Simulation summary

With LDA, we obtain for D03-ordered triiron aluminide (remark: doubtful: the run may have ended in a false, metastable or unconverged electronic or spin state) a net magnetic moment μ of 0.8 μ_B/atom. Measurements on Fe3Al (Fm-3m) find a saturation moment per atom of 1.3 μB. With LDA, we obtain for In$_{2}$Al$_{3}$P$_{5}$ (space group I-4m2, no. 119) an effective mass of electrons of 0.36 m₀. Calculations on MgPb$_{3}$Ga$_{4}$O$_{10}$ (space group P1, no. 1) with r²SCAN yield a calculated smallest direct gap of 3.303 eV. With HSE06, we obtain for V$_{2}$TiMoSi$_{4}$ (space group Pmm2, no. 25) (remark: doubtful: it relaxed to a cell whose proportions differ from the given one's by over 8%) a volume per atom of 14 Å^3/atom. Calculations on CaPb3F8 (space group Pm-3m) with HSE06 yield a ΔH$_{f}$ of -2.8 eV atom⁻¹. With HSE06, we obtain for Y3In2Al (space group P4/mmm) a volume per atom of 25 Å^3/atom. With r²SCAN, we obtain for Na$_{2}$YBiTe$_{3}$Se (space group Pm, no. 6) ((010) biaxial strain, ε = -1%) a static dielectric constant of 22. Calculations on Sc2SbBi (space group P63/mmc) with r²SCAN yield a lattice parameter a of 4.210 angstrom, a c-axis length of 13.82 angstrom, a ρ of 6.588 g/cm3, a nearest-neighbor distance averaged over all atoms of 2.961 angstrom, a minimum distance from Sb to its nearest neighbors of 2.940 angstrom and a maximum first-shell bond length around antimony of 2.940 angstrom. With r2SCAN+D3(BJ), we obtain for NaLiH$_{4}$O$_{2}$BrI (space group Pm, no. 6) (external pressure of 8 GPa) a minimum optical phonon frequency ω$_{min}$ at the Γ point (imaginary modes negative) of 91.42 cm-1, an average high-frequency dielectric constant of 3.147 and a polarization-averaged long-wavelength refractive index of 1.774. Calculations on In$_{3}$GaP$_{4}$ (space group P-43m, no. 215) with r²SCAN yield a ΔH$_{f}$ of -0.4 eV atom⁻¹. Calculations on Na$_{2}$Li$_{3}$InO$_{4}$ (space group C2, no. 5) with PBEsol yield an aggregate shear-wave velocity V$_{S}$ of 2.914 km/s and a θ$_{D}$ from the mean sound velocity of 419.6 K. Calculations on TaVAl2 (space group P4/mmm) with r2SCAN+SOC yield a volume per atom of 15 Å^3/atom.